DFT results

Within hybrid DFT (HSE06), MoMnO4 (No. 62) is found to have a theoretical least direct gap of 3.47 eV and a theoretical band gap with spin-orbit coupling of 3.44 eV.
CuLiNaOF2 (No. 14) was studied in DFT (r2SCAN) (remark: the magnetic order is undecided), where its magnetic moment equals 0.06 μB per atom.
Within DFT (r2SCAN), Mo5Y (No. 63) is found to have a formation energy of 0.09 eV per atom.
AcS2 (C2/m) was studied in a fit to the RPA's screening (on r²SCAN's bands), where its inverse range of the screening equals 1.28 Å⁻¹.
Within DFT (r2SCAN), IrAu2Pt2O5 (No. 31) (no spin) is found to have a volume of 12.5 Å³ per atom.
Cd5TiK (No. 2) was studied in DFT (r2SCAN), where its formation energy equals -0.07 eV per atom.
Within r²SCAN+rVV10, MnCaS2 (No. 15) is found to have a density of 3.30 g/cm³ and a cohesive energy of 4.69 eV/atom.
Within r²SCAN+U, Cu6B12O25 (No. 1) is found to have a density of 3.94 g/cm³ and an energy above competing phases of 60 meV/atom.